First-principles data

Compound, Symmetry, Functional, Result
GaAlP2, P-4m2, DFT (PBEsol), aggregate shear-wave velocity VS 3.889 km/s; θD^el 472.2 K
BAlN2, P-4m2, DFT (PBEsol), θD^el 1197 K